DFT results

Task: estimate the r2SCAN+rVV10 result for the reaction O-AlMe2* + H2O → O-AlMe(OH)* + CH4 (co-reactant's ligand exchange; following O-H* + AlMe3 → O-AlMe2* + CH4; the grafted Al is bonded to one O and one OH of the surface) on hydroxylated α-Al2O3(0001) surface (15.3 bridging OH nm⁻²) (cell cross-section 1.37 nm² parallel to the surface).
Answer: length of the new Al-O bond in the product 1.73 Å